With MS-PBEl, we obtain for SrAl (space group No. 194) (remark: doubtful: it includes the strain energy of another functional's geometry) a formation energy of -0.2 eV/atom.
With LDA, we obtain for Au<sub>3</sub>InAl(100) surface (space group No. 11) (10.8 Å film) (remark: doubtful: the cells may differ in a second way, such as a distortion that only some of them made, so their differences needn't come from the stated change) a density of states within about 0.2 eV of the Fermi level of 0.277 states/eV per atom.
Calculations on TiRe<sub>3</sub>Pd<sub>10</sub>Cu<sub>2</sub> (space group No. 47) with BEEF-vdW (remark: doubtful: it includes the strain energy of another functional's geometry) yield a formation energy of 0.2 eV/atom.
With PBEsol, we obtain for a S atom occupying an As lattice site in NiAs-type aluminum arsenide (16.7% S) a density of states within about 0.4 eV of the Fermi level of 0.170 states/eV per atom.
Calculations on a neutral Al vacancy in Zr3CuAl3Ge2 (space group P-62m) (27-atom cell, from the pure elements) with rev-vdW-DF2 (remark: doubtful: it includes the strain energy of another functional's geometry) yield a formation energy of 1.8 eV.
With PBEsol, we obtain for Ti<sub>5</sub>GaSb<sub>2</sub>(101) surface (space group No. 140) (6.9 Å film) a density of states within about 0.2 eV of the Fermi level of 1.299 states/eV per atom.
Calculations on a Br atom occupying a Te lattice site in PdTe<sub>2</sub> (palladium ditelluride) (space group No. 164) (1 in 18) with PBEsol yield a substitution energy of 0.1 eV.
With HISS, we obtain for TlSbTeO<sub>6</sub> (space group No. 149) a computed smallest direct gap of 3.706 eV and a hole mass (harmonic mean over directions) of 0.782 m_e.
Calculations on Rh<sub>3</sub>Sn<sub>4</sub> (space group No. 12) with PBEsol yield an elastic Debye temperature of 260.0 K.
Calculations on a neutral S monovacancy in Zn<sub>4</sub>S<sub>2</sub>SeTe (space group No. 115) (32-atom cell, from the pure elements) with PBEsol yield a formation energy of 3.5 eV.
Calculations on Mg3Y3IrZn2 (space group P31m) with r2SCAN+SOC yield a density of states within about 0.4 eV of the Fermi level of 0.890 states/eV per atom.
With TASK, we obtain for a neutral Mn monovacancy in Mg<sub>3</sub>MnO<sub>4</sub> (space group No. 65) (32-atom cell) a net spin moment of the cell of 5 μB and a largest spin moment on one atom of 4.540 μB.
Calculations on the (11-20) surface of TaNb2WC4 (space group R3m) (7.8 Å film) with r2SCAN yield a computed band gap of 0.0 eV.
With PBEsol, we obtain for In<sub>2</sub>AlP<sub>3</sub>(010) surface (space group No. 8) (18.3 Å film) an ionization energy of 5.3 eV.
With PBEsol, we obtain for MgLa<sub>3</sub>Al(001) surface (space group No. 63) (8.2 Å film) a work function of 3.1 eV.
Calculations on a neutral Cd monovacancy in KCd<sub>2</sub>F<sub>5</sub> (space group No. 71) (32-atom cell, from the pure elements) with SevenNet-0+D3(BJ) (machine-learned potential) yield a formation energy of 6.4 eV.